First-principles data

InAlO3 [P63/mmc], In vacancy
functional: r2SCAN with HSE06 band edges
(2−/3−) triple acceptor level above the valence band: 2.31 eV
(2−/3−) triple acceptor level below the conduction band: 1.75 eV